Ac1 B2 C1 (R-3m, #166) | r2SCAN | shear modulus 93 GPa | Young's modulus 225 GPa
IrSiSe (P21/c) | r2SCAN | shear modulus 95 GPa | Young's modulus 238 GPa
leiteite (zinc metaarsenite) | r²SCAN+rVV10 | shear modulus 22 GPa | Young's modulus 56 GPa
Hg3CdTe2S2 (C2) | r²SCAN+rVV10 | shear modulus 14 GPa | Young's modulus 37 GPa
Cu5 Pd1 Sb3 (Pmmn, #59) | LDA | shear modulus 42 GPa | Young's modulus 113 GPa
Al1 Co1 Fe6 Zr4 (P-3m1, #164) | r2SCAN | shear modulus 78 GPa | Young's modulus 195 GPa
Ca1 F6 K4 (R-3c, #167) | r2SCAN | shear modulus 16 GPa | Young's modulus 40 GPa
TaW3C4 (P-6m2) | r2SCAN | shear modulus 248 GPa | Young's modulus 611 GPa
O13 Si4 V2 (C2, #5) | r²SCAN+U | shear modulus 25 GPa | Young's modulus 59 GPa
La2Ru3Ge5 (Ibam) | r2SCAN | shear modulus 61 GPa | Young's modulus 159 GPa
O2 P1 Th2 (P-3m1, #164) | PBEsol | shear modulus 75 GPa | Young's modulus 193 GPa
Ge1 Ru3 (P63/mmc, #194) | r2SCAN | shear modulus 60 GPa | Young's modulus 166 GPa
C8 In1 Te7 Zr16 (P-6m2, #187) | r2SCAN | shear modulus 94 GPa | Young's modulus 230 GPa
Fe4 Pt5 (I4/mmm, #139) | r2SCAN | shear modulus 44 GPa | Young's modulus 123 GPa
As4 Cd1 Mg1 (F222, #22) | r2SCAN | shear modulus 21 GPa | Young's modulus 55 GPa
cubic rubidium tantalate | PBEsol | shear modulus 132 GPa | Young's modulus 325 GPa
ThFe2P2 (Pnma) | r²SCAN+rVV10 | shear modulus 126 GPa | Young's modulus 310 GPa
O3 S1 Si2 (C2/m, #12) | r²SCAN+rVV10 | shear modulus 7 GPa | Young's modulus 18 GPa
As1 Cd1 Se1 Y1 (P-3, #147) | r²SCAN+rVV10 | shear modulus 29 GPa | Young's modulus 74 GPa
Al2 Ba1 La9 N8 (P4mm, #99) | r2SCAN | shear modulus 45 GPa | Young's modulus 110 GPa
Cd1 Hg1 Te2 (P42/m, #84) | r²SCAN+rVV10 | shear modulus 7 GPa | Young's modulus 18 GPa
O2 Zr5 (C2/c, #15) | r2SCAN | shear modulus 78 GPa | Young's modulus 200 GPa
Cl4 Co3 Ge2 O5 (Cm, #8) | r²SCAN+U+rVV10 | shear modulus 25 GPa | Young's modulus 65 GPa
Be1 N2 Ti1 (Pnma, #62) | r2SCAN | shear modulus 114 GPa | Young's modulus 288 GPa